| Formula | Symmetry | Method | Average distance d$_{avg}$ from Au to the 12 nearest atoms [Å] |
|---|---|---|---|
| Ta$_3$Ir$_6$CuAu$_2$ | Immm, orthorhombic | r2SCAN | 2.807 |